At the r2SCAN+rVV10 level, Nd2Sb (space group I4/mmm) (remark: 4f moments left out) shows a highest magnetic moment on any atom of 0.22 μB, a saturation magnetization of 0.09 T, a magnitude of the spin polarisation of the Fermi-level density of states of 33 % and an energy of the lowest non-ferromagnetic order relative to the ferromagnetic state of 6 meV per magnetic atom.